Simulation summary

r2SCAN-D4//ωB97X-D3(BJ) gives the gas-phase dissociative electron attachment e⁻ + RhCp(CO)(N2) → Rh(CO)(N2) + Cp⁻ (remark: not checked against measurements) a thermochemical threshold energy at 0 K of 1.66 eV.

r2SCAN-D4//ωB97X-D3(BJ) gives the gas-phase dissociative ionization e⁻ + BMe2(NMe3) → BMe2 + NMe3⁺ + 2 e⁻ (remark: not checked against measurements) a thermochemical threshold energy at 0 K of 8.49 eV.

PBE0-D3(BJ)//ωB97X-D3(BJ) predicts that the gas-phase dissociative ionization e⁻ + GaMe2(NMe3) → GaMe(NMe3) + CH3⁺ + 2 e⁻ (remark: not checked against measurements) has a thermochemical threshold energy at 0 K of 11.68 eV.

r2SCAN-D4//ωB97X-D3(BJ) predicts that the gas-phase dissociative electron attachment e⁻ + V(NMe2) → V + NMe2⁻ (remark: not checked against measurements; a ground state's spin is unsure) has a thermochemical threshold energy at 0 K of 3.09 eV.

CCSD(T)//ωB97X-D3(BJ) predicts that Cl⁻ formation from gaseous SiCl2(PH3) by electron-induced ion-pair dissociation, leaving SiCl(PH3)⁺ (remark: not checked against measurements) has a thermochemical threshold energy at 0 K of 7.17 eV.

B2GP-PLYP-D3(BJ)//ωB97X-D3(BJ) gives the electron-impact fragmentation of Ge(OH)4 gas into the positive ion Ge(OH)3⁺ and the negative ion OH⁻ (remark: not checked against measurements) a thermochemical threshold energy at 0 K of 10.38 eV.

B2GP-PLYP-D3(BJ)//ωB97X-D3(BJ) gives the reaction HfCl(NH3)(g) + e⁻ → HfCl(g) + NH3⁺(g) + 2e⁻ (remark: not checked against measurements; spin-contaminated) a thermochemical threshold energy at 0 K of 11.23 eV.

PBE0-D3(BJ)//ωB97X-D3(BJ) predicts that the gas-phase dissociative ionization e⁻ + Si(O)Me → SiMe + O⁺ + 2 e⁻ (remark: not checked against measurements) has a thermochemical threshold energy at 0 K of 19.83 eV.

ωB97M-V//ωB97X-D3(BJ) predicts that the reaction Ir(C2H4)(g) + e⁻ → Ir⁻(g) + C2H4⁺(g) + e⁻ (remark: not checked against measurements) has a thermochemical threshold energy at 0 K of 10.74 eV.

ωB97M-V//ωB97X-D3(BJ) predicts that the gas-phase dissociative ionization e⁻ + SiMe3Et → SiMe2Et⁺ + CH3 + 2 e⁻ (remark: not checked against measurements) has a thermochemical threshold energy at 0 K of 10.00 eV.

ωB97M-V//ωB97X-D3(BJ) predicts that the gas-phase ion-pair formation e⁻ + CH2Ph → C7H6⁺ (SMILES [CH]c1ccccc1) + H⁻ + e⁻ (parent molecule: benzyl radical) (remark: not checked against measurements) has a thermochemical threshold energy at 0 K of 11.33 eV.

B2GP-PLYP-D3(BJ)//ωB97X-D3(BJ) gives the gas-phase ion-pair formation e⁻ + i-C3F7OCH3 → CH3OCFCF3⁺ + CF3⁻ + e⁻ (parent molecule: heptafluoroisopropyl methyl ether) (remark: not checked against measurements) a thermochemical threshold energy at 0 K of 9.43 eV.